First-principles data

With DFT-r2SCAN, we obtain for CdAg2SiSe2S2 (space group No. 7) a calculated bandgap energy of 1.22 eV. Calculations on TlAl2Mn3Ti6 (space group No. 65) (using the Ti6Mn3TlIn2 cell parameters) with HISS+SOC yield a calculated bandgap energy of 0.00 eV. With DFT-HSE06, we obtain for YSc2InN4 (space group P4/mmm) a calculated bandgap energy of 1.20 eV. With DFT-HSE06, we obtain for MnSeF (space group No. 156) (under +2.25% shear between [11-20] and [1-100]) a calculated bandgap energy of 0.00 eV. Calculations on ordered Sn0.8Ge0.2Se (space group No. 79) with DFT-HSE06 yield a calculated bandgap energy of 0.61 eV. With GW (G0W0@PBE), we obtain for half-Heusler MgLiSb (using the LiMgBi cell parameters) a calculated bandgap energy of 1.82 eV. Calculations on NbScMg2O6 (space group No. 12) with DFT (LDA) yield a calculated bandgap energy of 2.53 eV. Calculations on ZnAu2Sc3 (space group No. 123) with AM05 yield a calculated bandgap energy of 0.00 eV. Measurements on CdS (P63mc) find a band gap of 2.42 eV (bulk). Calculations on CdS (space group No. 152) with B3LYP (remark: doubtful: the cell's symmetry or starting geometry may have kept it from a lower structure) yield a calculated bandgap energy of 1.89 eV. Calculations on RhLuH6 (space group No. 166) with rSCAN yield a calculated bandgap energy of 1.15 eV. With DFT-HSE06, we obtain for AgNb8 (space group No. 139) (ε_biax = +0.5% in the (001) plane) a calculated bandgap energy of 0.00 eV. When AlCuTe2 (I-42d) at ambient pressure is measured, the band gap is 2.06 eV (approximate). With DD-r2SCANH, we obtain for chalcopyrite AlCuTe2 (pressurized to 0.5 GPa) a calculated bandgap energy of 2.22 eV. With DFT-HSE06, we obtain for SnBa3S4 (space group No. 25) (pressurized to 8 GPa) a calculated bandgap energy of 1.50 eV. With DFT-HSE06, we obtain for ZnCd2Be2Te5 (space group No. 160) a calculated bandgap energy of 2.17 eV. With PBE0-1/3, we obtain for Li4NaNBr2 (space group No. 166) a calculated bandgap energy of 3.85 eV. Calculations on NiSrCl6 (space group No. 166) with PBEsol+DMFT yield a calculated bandgap energy of 0.70 eV.